First-principles data

formula; symmetry; system; method; remark; result; observed
R-diniobium pentoxide; C2/m; -; HSE06; -; calculated electronic band gap 3.86 eV; Nb2O5 (amorphous): band gap 3.4 eV
DyCuPb; P42/mmc; -; HISS; doubtful: it includes the strain energy of another functional's geometry; relative energy E_rel (reference: F-43m ordering) -399.0 meV/atom; -
Ti4CrC2N3; I4mm; -; r2SCAN; not the ground state; "density of states within about 0.2 eV of the Fermi energy 0.435 states/eV per atom; spin polarization near the Fermi level 26.07 %; largest on-site spin moment 2.112 μB"; -
Pb7S3Se3Te; R3m; -1% equibiaxial strain in (0001); SevenNet-0 (machine-learned potential); -; mean atomic volume 29.2 Å^3/atom; -
Li2TlAsS4; I-42m; +1.5% biaxial strain in the (100) plane, other dimensions held; PET-OMat-S (machine-learned potential); -; "strain energy Es 1.874 meV/atom; mean in-plane stress σ∥ (positive = tensile) 0.817 GPa"; -
PbZn4Se2Te3; I-4m2; -; HSE06; -; calculated electronic band gap 1.35 eV; -
Pt2Ni2CuRu3; I4mm; -; PBEsol; -; density of states within about 0.2 eV of the Fermi energy 1.456 states/eV per atom; -
TiSnSe4; Imm2; -; r²SCAN+rVV10; -; calculated electronic band gap 0.37 eV; -
Ba2Pd4AuSb3; P-4m2; -; HSE06; -; density of states within about 0.2 eV of the Fermi energy 0.406 states/eV per atom; -
CuC4N6; P42/mnm; -; PBEsol+SOC; -; calculated electronic band gap 0.87 eV; -
NiAgPd2Au2; P3m1; -; r2SCAN; doubtful; spin polarization near the Fermi level -58.07 %; -
Na2GaI3; C2/m; chemically ordered, C2/m; HSE06; -; "volumetric mass density 3.901 g/cm³; average nearest-neighbor distance ⟨dNN⟩ 3.253 Å; a-axis lattice constant 8.026 Å; lattice constant b 13.90 Å; lattice parameter c 8.037 Å; conventional unit cell angle β 109.5 deg"; -
GaIn5As3Sb3; Pmm2; in the GaIn5P3Sb3 lattice; HSE06; -; calculated electronic band gap 0.46 eV; -
Ce2HfN2S2; I4/mmm; -; MACE-MPA-0 (machine-learned potential); -; mean atomic volume 18.0 Å^3/atom; -
Fe7Co5PtNi; P4mm; -; EAM (force field); doubtful: it relaxed to a cell whose proportions differ from the given one's by over 8%; "elastic modulus C44 124.1 GPa; Poisson's ratio (Voigt–Reuss–Hill average) 0.338; longitudinal sound speed in the polycrystalline material 5.364 km/s; polycrystalline shear wave velocity 2.651 km/s; Debye temperature (elastic) 392.9 K"; -
Rb2PtF5; P4/mmm; -; r2SCAN; doubtful: the k-mesh, or the interpolation on it, may be too coarse; "reflectivity R(λ = 589 nm) 50.38 %; 589 nm refractive index 0.188; extinction coefficient κ (λ = 589 nm) 0.323"; -
Mo5Pt3Ni2; Cm; at 10 GPa; HSE06; -; mean atomic volume 13.8 Å^3/atom; -
Mg3Sn3Se2Te4; C2/m; under uniaxial strain of +2% in the [001] direction; MACE-MPA-0 (machine-learned potential); -; mean atomic volume 28.6 Å^3/atom; -
Zn2SbV3O8; R-3m; -; PBEsol; not the ground state; total magnetic moment per atom 0.42 μB per atom; -
In2ScAlO6; C2/m; -; r2SCAN; -; mean atomic volume 11.0 Å^3/atom; -
MnOs4Co2Pd; I4/mmm; -; HSE06; doubtful: the cell isn't fully relaxed; formation energy per atom 0.41 eV per atom; -
InBrF; C2/m; -; vdW-DF; -; calculated electronic band gap 1.74 eV; -
HfZr3Se12; Cm; under uniaxial strain of +3% in the [010] direction; r²SCANh; -; calculated smallest valence-to-conduction band gap at the same k-point 1.637 eV; -
Pd4AuCuSn2; Pmmm; -3% equibiaxial strain in (001); PET-OMat-S (machine-learned potential); -; mean atomic volume 16.3 Å^3/atom; -